Calculated properties

HSE06 gives orthorhombic V3GaN (space group Cmcm, orthorhombic) a volume per atom of 12 Å3/atom.